Relaxed structures from a DFT study of Al substituting for Si at the coincidence interface of Si-terminated NiSi2(111) with Si-terminated 3C-SiC(111)

They can include metastable forms and reference structures, such as a clean host or a free molecule. Learned potentials proposed many of the starting structures, and made any amorphous part.

A slab (AlC52Ni36Si123, net moment 1 μB), relaxed in r2SCAN with the first 53 atoms held:
212
Lattice="11.424 0 0 -5.712 9.8935 0 0 0 33.66" pbc="T T F"
Si -5.708 9.89 13.763
Si 3.042 0.821 14.028
Si 6.178 1.5 14.024
Si 9.194 2.215 14.028
Si 0.776 2.957 14.002
Si 3.931 3.791 14.024
Si 7.038 4.592 14.024
Si 4.911 6.846 14.028
Si -3.531 7.741 14.002
Si 2.766 9.078 14.002
Si -1.379 5.365 14.056
Si 1.758 6.009 14.056
Si -0.368 8.403 14.056
C 9.785 0.465 14.499
C 1.231 1.185 14.499
C 6.131 8.232 14.499
C -1.005 3.548 14.603
C 2.133 4.172 14.607
C -3.157 5.958 14.607
C 0.004 6.592 14.64
C 3.144 7.24 14.603
C -2.128 8.987 14.603
C 1.035 9.646 14.607
C 4.431 2.074 14.676
C 7.415 2.792 14.676
C 5.301 5.017 14.676
Si 5.716 3.294 16.214
Si -5.708 9.89 16.165
Si -1.512 3.404 16.433
Si 1.989 3.573 16.428
Si -3.604 6.382 16.428
Si 3.522 6.873 16.433
Si -1.999 9.499 16.433
Si 1.626 9.821 16.428
Si 0.004 6.592 16.542
Ni 3.898 2.085 16.847
Ni 7.672 2.324 16.847
Ni 5.577 5.473 16.847
Ni 0.246 2.234 17.307
Ni -3.891 8.561 17.307
Ni 3.656 8.981 17.307
Ni -1.802 5.4 17.468
Ni 1.938 5.625 17.468
Ni -0.126 8.751 17.468
Si 2.005 0.93 17.752
Si 5.745 1.109 17.826
Si 9.618 1.262 17.752
Si 3.809 4.361 17.826
Si 7.593 4.412 17.826
Si 5.524 7.69 17.752
Si 0.129 4.414 18.026
Si -1.945 7.572 18.026
Si 1.827 7.79 18.026
Si 0.005 0.001 6.499
Si 3.084 0.756 6.508
Si 6.156 1.518 6.526
Si 9.226 2.284 6.509
Si 0.883 3.054 6.504
Si 3.957 3.802 6.524
Si 7.038 4.558 6.528
Si -1.316 5.332 6.507
Si 1.752 6.083 6.508
Si 4.836 6.839 6.505
Si -3.506 7.597 6.504
Si -0.429 8.365 6.508
Si 2.635 9.124 6.504
C 9.665 0.5 7.077
C 1.322 1.275 7.076
C 4.395 2.024 7.107
C 7.472 2.783 7.112
C -0.879 3.555 7.082
C 2.199 4.315 7.103
C 5.28 5.068 7.107
C -3.07 5.828 7.105
C 0.001 6.592 7.102
C 3.074 7.345 7.082
C 6.158 8.114 7.073
C -2.188 8.869 7.081
C 0.881 9.631 7.103
Si 9.664 0.496 8.978
Si 1.319 1.276 8.977
Si 4.394 2.026 9.012
Si 7.473 2.783 9.015
Si -0.883 3.556 8.985
Si 2.194 4.315 9.007
Si 5.28 5.071 9.011
Si -3.066 5.834 9.008
Si 0.003 6.591 9.006
Si 3.075 7.341 8.985
Si 6.163 8.114 8.976
Si -2.183 8.875 8.985
Si 0.882 9.627 9.007
C 4.839 0.248 9.614
C 7.911 0.998 9.61
C -0.452 1.782 9.562
C 2.631 2.542 9.609
C 5.715 3.293 9.624
C 8.791 4.057 9.616
C 0.432 4.819 9.616
C 3.518 5.576 9.615
C 6.605 6.344 9.608
C -1.747 7.106 9.617
C 1.325 7.849 9.616
C 4.396 8.602 9.562
C -3.934 9.392 9.561
Si -0.465 1.776 11.446
Si 4.409 8.594 11.446
Si -3.933 9.406 11.445
Si 4.837 0.254 11.516
Si 7.914 0.986 11.508
Si 2.618 2.545 11.508
Si 5.716 3.294 11.522
Si 8.787 4.053 11.517
Si 0.421 4.815 11.52
Si 3.523 5.575 11.517
Si 6.615 6.352 11.507
Si -1.744 7.12 11.52
Si 1.335 7.841 11.52
C -5.708 9.89 11.932
C 3.082 0.79 12.111
C 6.154 1.511 12.128
C 9.202 2.265 12.112
C 0.831 3.031 12.1
C 3.953 3.806 12.129
C 7.04 4.565 12.128
C -1.336 5.341 12.145
C 1.758 6.057 12.145
C 4.864 6.827 12.111
C -3.494 7.657 12.099
C -0.41 8.378 12.145
C 2.674 9.089 12.1
Si 3.836 2.169 19.264
Si 7.631 2.228 19.262
Si 5.682 5.484 19.264
Si 0.052 2.204 19.525
Si -3.82 8.745 19.525
Si 3.781 8.828 19.525
Si -1.874 5.468 19.666
Si 1.916 5.528 19.667
Si -0.031 8.781 19.667
Ni 1.988 1.081 20.189
Ni 5.743 1.16 20.19
Ni 9.495 1.174 20.187
Ni 3.85 4.338 20.191
Ni 7.551 4.387 20.189
Ni 5.661 7.627 20.187
Ni 0.034 4.37 20.401
Ni -1.939 7.677 20.401
Ni 1.912 7.733 20.401
Si -5.71 9.891 20.896
Si 3.843 0.016 21.038
Si 7.625 0.06 21.035
Si 1.954 3.259 21.036
Si 9.49 3.315 21.037
Si 3.808 6.556 21.039
Si 7.56 6.568 21.033
Si 5.713 3.297 21.055
Si 0.002 6.593 21.111
Si 1.944 1.102 22.543
Si 9.506 1.126 22.542
Si 5.703 7.663 22.542
Si 5.727 1.138 22.553
Si 3.843 4.367 22.553
Si 7.582 4.385 22.552
Si 0.015 4.381 22.681
Si -1.915 7.695 22.681
Si 1.92 7.709 22.681
Ni 0.005 -0.001 23.186
Ni 3.841 0.02 23.365
Ni 7.614 0.033 23.369
Ni 1.942 3.288 23.37
Ni 5.717 3.298 23.415
Ni 9.494 3.312 23.364
Ni 0.006 6.596 23.417
Ni 3.817 6.561 23.366
Ni 7.596 6.572 23.367
Si 0.001 2.184 24.112
Si -3.816 8.803 24.111
Si 3.826 8.8 24.112
Si 3.819 2.196 24.188
Si 7.618 2.207 24.188
Si -1.916 5.499 24.164
Si 1.914 5.482 24.167
Si 5.71 5.491 24.188
Si 0.013 8.807 24.165
Al 0.004 0 25.654
Si 3.831 0.012 25.738
Si 7.608 0.015 25.74
Si 1.928 3.302 25.74
Si 9.507 3.308 25.738
Si 3.813 6.575 25.739
Si 7.614 6.578 25.738
Si 5.717 3.298 25.768
Si 0.005 6.596 25.767
Ni 0.003 2.244 26.399
Ni -1.903 5.498 26.445
Ni 1.909 5.493 26.448
Ni -3.763 8.774 26.399
Ni 0.008 8.797 26.446
Ni 3.774 8.77 26.4
Ni 3.816 2.198 26.479
Ni 7.62 2.202 26.478
Ni 5.715 5.495 26.478
Si 1.897 1.092 27.089
Si 9.536 1.092 27.088
Si 0.001 4.399 27.133
Si -1.897 7.695 27.132
Si 1.907 7.691 27.133
Si 5.716 7.709 27.089
Si 5.718 1.094 27.172
Si 3.808 4.398 27.174
Si 7.623 4.401 27.171

A slab (AlC52Ni36Si123, net moment 1 μB), relaxed in r2SCAN with the first 53 atoms held:
212
Lattice="11.424 0 0 -5.712 9.8935 0 0 0 33.66" pbc="T T F"
Si -5.708 9.89 13.763
Si 3.042 0.821 14.028
Si 6.178 1.5 14.024
Si 9.194 2.215 14.028
Si 0.776 2.957 14.002
Si 3.931 3.791 14.024
Si 7.038 4.592 14.024
Si 4.911 6.846 14.028
Si -3.531 7.741 14.002
Si 2.766 9.078 14.002
Si -1.379 5.365 14.056
Si 1.758 6.009 14.056
Si -0.368 8.403 14.056
C 9.785 0.465 14.499
C 1.231 1.185 14.499
C 6.131 8.232 14.499
C -1.005 3.548 14.603
C 2.133 4.172 14.607
C -3.157 5.958 14.607
C 0.004 6.592 14.64
C 3.144 7.24 14.603
C -2.128 8.987 14.603
C 1.035 9.646 14.607
C 4.431 2.074 14.676
C 7.415 2.792 14.676
C 5.301 5.017 14.676
Si 5.716 3.294 16.214
Si -5.708 9.89 16.165
Si -1.512 3.404 16.433
Si 1.989 3.573 16.428
Si -3.604 6.382 16.428
Si 3.522 6.873 16.433
Si -1.999 9.499 16.433
Si 1.626 9.821 16.428
Si 0.004 6.592 16.542
Ni 3.898 2.085 16.847
Ni 7.672 2.324 16.847
Ni 5.577 5.473 16.847
Ni 0.246 2.234 17.307
Ni -3.891 8.561 17.307
Ni 3.656 8.981 17.307
Ni -1.802 5.4 17.468
Ni 1.938 5.625 17.468
Ni -0.126 8.751 17.468
Si 2.005 0.93 17.752
Si 5.745 1.109 17.826
Si 9.618 1.262 17.752
Si 3.809 4.361 17.826
Si 7.593 4.412 17.826
Si 5.524 7.69 17.752
Si 0.129 4.414 18.026
Si -1.945 7.572 18.026
Si 1.827 7.79 18.026
Si 0.005 0.001 6.5
Si 3.084 0.756 6.508
Si 6.156 1.518 6.526
Si 9.226 2.284 6.509
Si 0.883 3.054 6.504
Si 3.957 3.802 6.524
Si 7.038 4.558 6.528
Si -1.316 5.332 6.507
Si 1.752 6.083 6.508
Si 4.836 6.839 6.505
Si -3.506 7.597 6.504
Si -0.429 8.365 6.508
Si 2.635 9.124 6.504
C 9.665 0.5 7.077
C 1.322 1.275 7.076
C 4.395 2.024 7.107
C 7.472 2.783 7.112
C -0.879 3.555 7.082
C 2.199 4.315 7.103
C 5.28 5.068 7.107
C -3.07 5.828 7.105
C 0.001 6.592 7.102
C 3.074 7.345 7.082
C 6.158 8.114 7.073
C -2.188 8.869 7.081
C 0.881 9.631 7.103
Si 9.664 0.496 8.978
Si 1.319 1.276 8.977
Si 4.394 2.026 9.012
Si 7.473 2.783 9.015
Si -0.883 3.556 8.985
Si 2.194 4.315 9.007
Si 5.28 5.071 9.011
Si -3.066 5.834 9.008
Si 0.003 6.591 9.006
Si 3.075 7.341 8.985
Si 6.163 8.114 8.976
Si -2.183 8.875 8.985
Si 0.882 9.627 9.007
C 4.839 0.248 9.614
C 7.911 0.998 9.61
C -0.452 1.782 9.562
C 2.631 2.542 9.609
C 5.715 3.293 9.624
C 8.791 4.057 9.616
C 0.432 4.819 9.616
C 3.518 5.576 9.615
C 6.605 6.344 9.608
C -1.747 7.106 9.617
C 1.325 7.849 9.616
C 4.396 8.602 9.562
C -3.934 9.392 9.561
Si -0.465 1.776 11.446
Si 4.409 8.594 11.446
Si -3.933 9.407 11.445
Si 4.837 0.254 11.516
Si 7.914 0.986 11.508
Si 2.618 2.545 11.508
Si 5.716 3.294 11.522
Si 8.787 4.053 11.517
Si 0.421 4.815 11.52
Si 3.523 5.575 11.517
Si 6.615 6.352 11.507
Si -1.744 7.12 11.52
Si 1.335 7.841 11.52
C -5.708 9.89 11.932
C 3.082 0.79 12.111
C 6.154 1.511 12.128
C 9.202 2.265 12.112
C 0.831 3.031 12.1
C 3.953 3.806 12.129
C 7.04 4.565 12.128
C -1.337 5.341 12.145
C 1.758 6.057 12.145
C 4.864 6.827 12.111
C -3.494 7.657 12.099
C -0.41 8.378 12.145
C 2.675 9.089 12.1
Si 3.834 2.168 19.268
Si 7.633 2.227 19.268
Si 5.682 5.486 19.269
Si 0.053 2.199 19.525
Si -3.824 8.747 19.526
Si 3.786 8.831 19.525
Si -1.875 5.468 19.664
Si 1.917 5.528 19.664
Si -0.031 8.783 19.664
Ni 1.984 1.079 20.203
Ni 5.743 1.16 20.192
Ni 9.5 1.172 20.203
Ni 3.849 4.338 20.193
Ni 7.551 4.387 20.192
Ni 5.661 7.633 20.202
Ni 0.034 4.364 20.389
Ni -1.944 7.68 20.389
Ni 1.917 7.736 20.389
Si -5.71 9.891 20.925
Si 3.844 0.013 21.041
Si 7.625 0.057 21.037
Si 1.952 3.26 21.038
Si 9.493 3.317 21.04
Si 3.805 6.558 21.041
Si 7.564 6.57 21.036
Si 5.713 3.297 21.058
Si 0.002 6.594 21.08
Si 1.946 1.103 22.553
Si 5.728 1.134 22.557
Si 9.504 1.128 22.552
Si 3.839 4.37 22.557
Si 7.586 4.388 22.557
Si 5.704 7.661 22.552
Si 0.014 4.388 22.669
Si -1.909 7.693 22.67
Si 1.914 7.706 22.669
Ni 0.005 0 23.251
Ni 3.842 0.019 23.368
Ni 7.614 0.032 23.371
Ni 1.94 3.289 23.372
Ni 5.717 3.298 23.416
Ni 9.495 3.314 23.366
Ni 0.007 6.596 23.351
Ni 3.816 6.561 23.367
Ni 7.599 6.573 23.37
Si 0.001 2.197 24.1
Si -3.805 8.798 24.099
Si 3.816 8.794 24.1
Si 3.82 2.198 24.188
Si 7.616 2.209 24.187
Si -1.902 5.507 24.185
Si 1.901 5.49 24.186
Si 5.71 5.49 24.187
Si 0.013 8.792 24.186
Si 0.005 0.001 25.66
Si 3.827 0.018 25.74
Si 7.613 0.022 25.741
Si 1.931 3.296 25.741
Si 9.504 3.301 25.739
Si 3.82 6.577 25.74
Si 7.607 6.58 25.739
Si 5.717 3.299 25.768
Al 0.005 6.597 25.767
Ni 0.003 2.192 26.374
Ni -3.808 8.8 26.373
Ni 3.82 8.797 26.375
Ni 3.818 2.2 26.477
Ni 7.618 2.204 26.476
Ni -1.95 5.472 26.475
Ni 1.956 5.466 26.477
Ni 5.715 5.494 26.476
Ni 0.009 8.851 26.476
Si 1.9 1.095 27.111
Si 9.533 1.095 27.111
Si 0.002 4.377 27.108
Si -1.916 7.707 27.108
Si 1.928 7.704 27.108
Si 5.717 7.706 27.11
Si 5.718 1.119 27.183
Si 3.828 4.387 27.185
Si 7.603 4.39 27.183

A slab (AlC52Ni36Si123, net moment 12.8 μB), relaxed in r2SCAN with the first 53 atoms held:
212
Lattice="11.424 0 0 -5.712 9.8935 0 0 0 33.66" pbc="T T F"
Si -5.708 9.89 13.763
Si 3.042 0.821 14.028
Si 6.178 1.5 14.024
Si 9.194 2.215 14.028
Si 0.776 2.957 14.002
Si 3.931 3.791 14.024
Si 7.038 4.592 14.024
Si 4.911 6.846 14.028
Si -3.531 7.741 14.002
Si 2.766 9.078 14.002
Si -1.379 5.365 14.056
Si 1.758 6.009 14.056
Si -0.368 8.403 14.056
C 9.785 0.465 14.499
C 1.231 1.185 14.499
C 6.131 8.232 14.499
C -1.005 3.548 14.603
C 2.133 4.172 14.607
C -3.157 5.958 14.607
C 0.004 6.592 14.64
C 3.144 7.24 14.603
C -2.128 8.987 14.603
C 1.035 9.646 14.607
C 4.431 2.074 14.676
C 7.415 2.792 14.676
C 5.301 5.017 14.676
Si 5.716 3.294 16.214
Si -5.708 9.89 16.165
Si -1.512 3.404 16.433
Si 1.989 3.573 16.428
Si -3.604 6.382 16.428
Si 3.522 6.873 16.433
Si -1.999 9.499 16.433
Si 1.626 9.821 16.428
Si 0.004 6.592 16.542
Ni 3.898 2.085 16.847
Ni 7.672 2.324 16.847
Ni 5.577 5.473 16.847
Ni 0.246 2.234 17.307
Ni -3.891 8.561 17.307
Ni 3.656 8.981 17.307
Ni -1.802 5.4 17.468
Ni 1.938 5.625 17.468
Ni -0.126 8.751 17.468
Si 2.005 0.93 17.752
Si 5.745 1.109 17.826
Si 9.618 1.262 17.752
Si 3.809 4.361 17.826
Si 7.593 4.412 17.826
Si 5.524 7.69 17.752
Si 0.129 4.414 18.026
Si -1.945 7.572 18.026
Si 1.827 7.79 18.026
Si 3.086 0.76 6.504
Si 6.155 1.518 6.52
Si 9.225 2.283 6.504
Si 0.881 3.048 6.499
Si 3.958 3.802 6.52
Si 7.034 4.563 6.52
Si -1.316 5.331 6.501
Si 1.756 6.079 6.501
Si 4.837 6.839 6.504
Si -3.505 7.604 6.499
Si -0.429 8.366 6.501
Si 2.635 9.124 6.499
Si -5.708 9.89 6.496
C 9.666 0.501 7.077
C 1.322 1.269 7.077
C 4.398 2.026 7.109
C 7.472 2.787 7.109
C -0.879 3.556 7.082
C 2.197 4.31 7.102
C 5.277 5.069 7.109
C -3.07 5.833 7.102
C 0.004 6.592 7.097
C 3.075 7.346 7.082
C 6.159 8.112 7.077
C -2.185 8.875 7.082
C 0.883 9.633 7.101
Si 9.665 0.497 8.979
Si 1.319 1.273 8.979
Si 4.396 2.027 9.013
Si 7.473 2.784 9.013
Si -0.883 3.557 8.985
Si 2.193 4.313 9.006
Si 5.279 5.071 9.013
Si -3.065 5.835 9.006
Si 0.004 6.592 9.003
Si 3.075 7.342 8.985
Si 6.164 8.112 8.979
Si -2.182 8.877 8.985
Si 0.883 9.628 9.006
C 4.84 0.248 9.614
C 7.911 1 9.609
C -0.451 1.783 9.562
C 2.631 2.54 9.609
C 5.716 3.294 9.624
C 8.791 4.059 9.614
C 0.433 4.819 9.614
C 3.516 5.575 9.614
C 6.605 6.342 9.609
C -1.746 7.107 9.614
C 1.324 7.85 9.614
C 4.396 8.602 9.562
C -3.933 9.391 9.562
Si -0.465 1.776 11.446
Si 4.409 8.594 11.446
Si -3.933 9.406 11.446
Si 4.838 0.254 11.517
Si 7.914 0.986 11.508
Si 2.618 2.544 11.508
Si 5.716 3.294 11.522
Si 8.787 4.054 11.517
Si 0.421 4.815 11.52
Si 3.522 5.574 11.517
Si 6.615 6.352 11.508
Si -1.744 7.12 11.52
Si 1.334 7.841 11.519
C -5.708 9.89 11.931
C 3.083 0.789 12.11
C 6.154 1.511 12.128
C 9.202 2.266 12.11
C 0.831 3.031 12.098
C 3.953 3.806 12.128
C 7.04 4.565 12.128
C -1.336 5.341 12.144
C 1.757 6.057 12.144
C 4.864 6.827 12.11
C -3.494 7.656 12.098
C -0.41 8.378 12.144
C 2.674 9.089 12.099
Si 3.834 2.168 19.273
Si 7.632 2.227 19.267
Si 5.681 5.486 19.268
Si 0.054 2.202 19.526
Si -3.822 8.748 19.526
Si 3.781 8.829 19.528
Si -1.875 5.469 19.658
Si 1.918 5.527 19.664
Si -0.031 8.784 19.665
Ni 1.984 1.079 20.204
Ni 5.744 1.161 20.192
Ni 9.5 1.171 20.201
Ni 3.849 4.338 20.193
Ni 7.554 4.391 20.178
Ni 5.659 7.635 20.201
Ni 0.027 4.373 20.387
Ni -1.939 7.671 20.387
Ni 1.911 7.731 20.4
Si 0.006 0 20.925
Si 3.843 0.008 21.036
Si 7.62 0.06 21.037
Si 1.947 3.263 21.034
Si 9.49 3.318 21.03
Si 3.806 6.551 21.041
Si 7.562 6.57 21.028
Si 5.719 3.301 21.053
Si 0 6.593 21.103
Si 9.505 1.128 22.55
Si 7.597 4.395 22.536
Si 5.703 7.663 22.55
Si 1.957 1.11 22.564
Si 5.717 1.145 22.564
Si 3.843 4.357 22.564
Si 0.002 4.395 22.664
Si -1.911 7.679 22.664
Si 1.915 7.707 22.677
Ni 0.007 0.002 23.247
Ni -1.871 9.863 23.348
Ni 7.615 0.034 23.366
Ni 1.897 3.314 23.351
Ni 5.765 3.327 23.395
Ni 9.496 3.313 23.354
Ni 0.007 6.597 23.409
Ni 3.817 6.563 23.363
Ni 7.596 6.576 23.358
Si -0.002 2.197 24.091
Si -3.807 8.796 24.091
Si 3.818 8.796 24.092
Al 3.825 2.2 24.203
Si 7.621 2.212 24.18
Si -1.916 5.5 24.152
Si 1.909 5.485 24.161
Si 5.714 5.493 24.181
Si 0.013 8.803 24.16
Si 0.005 0.001 25.654
Si 3.825 0.017 25.729
Si 7.61 0.018 25.731
Si 1.93 3.294 25.73
Si 9.506 3.301 25.723
Si 3.815 6.576 25.731
Si 7.606 6.582 25.724
Si 5.71 3.296 25.761
Si 0.006 6.597 25.758
Ni -0.002 2.192 26.367
Ni -1.908 5.496 26.427
Ni 1.91 5.493 26.444
Ni -3.811 8.797 26.368
Ni 0.009 8.798 26.443
Ni 3.817 8.796 26.364
Ni 7.622 2.201 26.471
Ni 5.713 5.498 26.472
Ni 3.813 2.197 26.567
Si 1.891 1.09 27.113
Si 9.536 1.09 27.104
Si 0.003 4.379 27.112
Si -1.913 7.707 27.112
Si 1.923 7.7 27.119
Si 5.714 7.71 27.105
Si 5.72 1.097 27.176
Si 3.81 4.399 27.178
Si 7.615 4.397 27.161

A slab (AlC52Ni36Si123, net moment 12.8 μB), relaxed in r2SCAN with the first 53 atoms held:
212
Lattice="11.424 0 0 -5.712 9.8935 0 0 0 33.66" pbc="T T F"
Si -5.708 9.89 13.763
Si 3.042 0.821 14.028
Si 6.178 1.5 14.024
Si 9.194 2.215 14.028
Si 0.776 2.957 14.002
Si 3.931 3.791 14.024
Si 7.038 4.592 14.024
Si 4.911 6.846 14.028
Si -3.531 7.741 14.002
Si 2.766 9.078 14.002
Si -1.379 5.365 14.056
Si 1.758 6.009 14.056
Si -0.368 8.403 14.056
C 9.785 0.465 14.499
C 1.231 1.185 14.499
C 6.131 8.232 14.499
C -1.005 3.548 14.603
C 2.133 4.172 14.607
C -3.157 5.958 14.607
C 0.004 6.592 14.64
C 3.144 7.24 14.603
C -2.128 8.987 14.603
C 1.035 9.646 14.607
C 4.431 2.074 14.676
C 7.415 2.792 14.676
C 5.301 5.017 14.676
Si 5.716 3.294 16.214
Si -5.708 9.89 16.165
Si -1.512 3.404 16.433
Si 1.989 3.573 16.428
Si -3.604 6.382 16.428
Si 3.522 6.873 16.433
Si -1.999 9.499 16.433
Si 1.626 9.821 16.428
Si 0.004 6.592 16.542
Ni 3.898 2.085 16.847
Ni 7.672 2.324 16.847
Ni 5.577 5.473 16.847
Ni 0.246 2.234 17.307
Ni -3.891 8.561 17.307
Ni 3.656 8.981 17.307
Ni -1.802 5.4 17.468
Ni 1.938 5.625 17.468
Ni -0.126 8.751 17.468
Si 2.005 0.93 17.752
Si 5.745 1.109 17.826
Si 9.618 1.262 17.752
Si 3.809 4.361 17.826
Si 7.593 4.412 17.826
Si 5.524 7.69 17.752
Si 0.129 4.414 18.026
Si -1.945 7.572 18.026
Si 1.827 7.79 18.026
Si 3.086 0.76 6.504
Si 6.155 1.518 6.52
Si 9.225 2.283 6.504
Si 0.881 3.048 6.499
Si 3.958 3.802 6.52
Si 7.034 4.563 6.52
Si -1.316 5.331 6.501
Si 1.756 6.079 6.501
Si 4.837 6.839 6.504
Si -3.504 7.604 6.499
Si -0.429 8.366 6.501
Si 2.635 9.124 6.499
Si -5.708 9.89 6.496
C 9.666 0.501 7.078
C 1.322 1.269 7.078
C 4.398 2.026 7.109
C 7.473 2.787 7.109
C -0.879 3.556 7.083
C 2.197 4.31 7.102
C 5.277 5.069 7.109
C -3.07 5.833 7.102
C 0.004 6.592 7.098
C 3.075 7.346 7.083
C 6.159 8.112 7.078
C -2.185 8.875 7.083
C 0.883 9.633 7.102
Si 9.665 0.497 8.979
Si 1.319 1.273 8.979
Si 4.396 2.027 9.013
Si 7.473 2.784 9.013
Si -0.882 3.557 8.986
Si 2.193 4.313 9.007
Si 5.279 5.071 9.013
Si -3.065 5.835 9.007
Si 0.004 6.592 9.004
Si 3.075 7.342 8.986
Si 6.164 8.112 8.979
Si -2.182 8.877 8.986
Si 0.883 9.628 9.007
C 4.84 0.248 9.614
C 7.911 1 9.609
C -0.451 1.783 9.562
C 2.631 2.54 9.609
C 5.716 3.294 9.624
C 8.791 4.059 9.614
C 0.433 4.819 9.614
C 3.516 5.575 9.614
C 6.606 6.342 9.609
C -1.746 7.107 9.614
C 1.324 7.85 9.614
C 4.396 8.602 9.562
C -3.933 9.391 9.562
Si -0.465 1.776 11.446
Si 4.409 8.594 11.446
Si -3.933 9.406 11.446
Si 4.838 0.254 11.517
Si 7.914 0.986 11.508
Si 2.618 2.544 11.508
Si 5.716 3.294 11.523
Si 8.787 4.054 11.517
Si 0.421 4.815 11.52
Si 3.522 5.574 11.517
Si 6.615 6.352 11.508
Si -1.744 7.12 11.52
Si 1.334 7.841 11.52
C -5.708 9.89 11.931
C 3.083 0.79 12.11
C 6.154 1.512 12.128
C 9.202 2.266 12.11
C 0.831 3.031 12.099
C 3.953 3.806 12.128
C 7.04 4.565 12.128
C -1.336 5.341 12.144
C 1.758 6.057 12.144
C 4.864 6.827 12.11
C -3.494 7.656 12.098
C -0.41 8.378 12.144
C 2.674 9.089 12.099
Si 3.834 2.169 19.268
Si 7.633 2.228 19.268
Si 5.682 5.486 19.269
Si 0.052 2.2 19.525
Si -3.825 8.748 19.525
Si 3.785 8.831 19.525
Si -1.876 5.469 19.664
Si 1.916 5.528 19.664
Si -0.032 8.783 19.664
Ni 1.983 1.079 20.203
Ni 5.742 1.161 20.192
Ni 9.499 1.172 20.203
Ni 3.849 4.338 20.193
Ni 7.55 4.387 20.192
Ni 5.66 7.633 20.202
Ni 0.033 4.364 20.389
Ni -1.945 7.68 20.389
Ni 1.916 7.736 20.389
Si -5.711 9.892 20.925
Si 3.843 0.013 21.04
Si 7.624 0.058 21.037
Si 1.951 3.261 21.038
Si 9.492 3.318 21.04
Si 3.804 6.558 21.041
Si 7.563 6.57 21.036
Si 5.713 3.297 21.058
Si 0.001 6.594 21.08
Si 1.945 1.104 22.553
Si 5.726 1.135 22.557
Si 9.503 1.128 22.552
Si 3.838 4.37 22.557
Si 7.585 4.388 22.556
Si 5.703 7.662 22.552
Si 0.013 4.389 22.67
Si -1.91 7.693 22.67
Si 1.913 7.706 22.67
Ni 0.004 0.001 23.251
Ni 3.841 0.02 23.367
Ni 7.613 0.033 23.371
Ni 1.939 3.29 23.372
Ni 5.716 3.299 23.415
Ni 9.493 3.315 23.366
Ni 0.006 6.597 23.351
Ni 3.814 6.562 23.367
Ni 7.597 6.573 23.37
Si 0 2.197 24.099
Si -3.806 8.799 24.099
Si 3.815 8.794 24.099
Si 3.819 2.199 24.188
Si 7.615 2.209 24.188
Si -1.903 5.508 24.185
Si 1.899 5.491 24.186
Si 5.708 5.49 24.187
Si 0.012 8.793 24.186
Si 0.004 0.002 25.66
Si 3.826 0.018 25.74
Si 7.612 0.022 25.741
Si 1.93 3.296 25.741
Si 9.503 3.302 25.739
Si 3.819 6.578 25.74
Si 7.606 6.58 25.739
Si 5.715 3.3 25.768
Al 0.004 6.597 25.768
Ni 0.002 2.193 26.374
Ni -3.809 8.801 26.373
Ni 3.818 8.798 26.374
Ni 3.817 2.201 26.477
Ni 7.617 2.205 26.476
Ni -1.951 5.473 26.475
Ni 1.954 5.467 26.477
Ni 5.713 5.494 26.476
Ni 0.007 8.852 26.476
Si 1.898 1.095 27.11
Si 9.531 1.095 27.11
Si 0 4.377 27.108
Si -1.918 7.708 27.108
Si 1.927 7.705 27.108
Si 5.715 7.707 27.109
Si 5.717 1.119 27.184
Si 3.826 4.387 27.185
Si 7.601 4.391 27.183
